Calculated properties

DFT-PBEsol predicts that orthorhombic AlGe$_2$Mo$_2$Si (Amm2) has a density of states within about 0.4 eV of the Fermi energy of 0.401 states/eV per atom and an energy relative to the composition-weighted average of MoAlGe and MoSiGe in their I4mm forms of -13.88 meV per atom.